According to r2SCAN+rVV10 with HSE06 band edges, Sc2Si2O7(010) [C2/m]/PbS(111) [Fm-3m] has a valence band offset ΔE_v (positive if lower in PbS) of -3.55 eV.